DFT results

compound, space group, case, functional, result, experimental value
rubidium sodium titanium oxide RbNaTiO3, C2/c, 300 K, r²SCAN, lattice thermal conductivity 4.4 W/(m K); isotopically pure lattice thermal conductivity 4.4 W/(m K); lattice thermal conductivity in 100 nm grains 3.7 W/(m K); lattice thermal diffusivity 2.0 mm²/s; isochoric heat capacity 2.24 MJ/(m³ K); heat capacity weighted anharmonic linewidth percent of frequency 2.7, -
2H-MoS2, P63/mmc, -, r2SCAN+rVV10, thermal expansion at 300 K (a) 6.0 ppm/K; thermal expansion at 300 K (b) 6.0 ppm/K; thermal expansion at 300 K (c) 8.1 ppm/K, "linear thermal expansion coefficient 1.9 10⁻⁶/K (hexagonal, in the basal plane, 300 to 1000 K), linear thermal expansion coefficient 8.65 10⁻⁶/K (hexagonal, along c, 300 to 1000 K)"
Na3OsO4(OH)2, P2_1/m, -, r²SCAN, cohesive energy with spin-orbit coupling 4.19 eV/atom, -
NaCl-type calcium selenide, -, -, r2SCAN+rVV10 and r2SCAN, electron Frohlich coupling 1.37; electron polaron binding 47 meV; electron polaron mass 0.52 m_e; hole Frohlich coupling 1.60; hole polaron binding 54 meV; hole polaron mass 0.96 m_e, -
calcium tin bromide Ca2SnBr6, P-31m, -, r2SCAN+rVV10, "rms displacement at 298 K (Ca, c) 0.198 Å; rms displacement at 298 K (Ca, perpendicular to c) 0.132 Å; rms displacement at 298 K (Sn, c) 0.266 Å; rms displacement at 298 K (Sn, perpendicular to c) 0.133 Å; rms displacement at 298 K (Br, c) 0.175 Å; rms displacement at 298 K (Br, perpendicular to c) 0.177 Å", -
Sn2Se3 (tin sesquiselenide), Cc, 300 K, r2SCAN+rVV10, cubic forces at classical thermal displacements percent of harmonic 21; four phonon percent of heat carrying phonons scattering 14; tunnelling percent of conductivity 18, -
ZrAl3-type Pd3In, -, 300 K, r²SCAN, median free path (heat carriers) 6.9 nm; median speed (heat carriers) 2.0 km/s; median lifetime (heat carriers) 3.2 ps, -
NaCdVO4, Cmcm, electrons, r2SCAN + spin-orbit coupling, Seebeck coefficient at 900 K (doping 1e+18 per cm³) -852 μV/K; Seebeck coefficient at 900 K (doping 1e+19 per cm³) -654 μV/K; Seebeck coefficient at 900 K (doping 1e+20 per cm³) -456 μV/K; Seebeck coefficient at 900 K (doping 1e+21 per cm³) -259 μV/K, -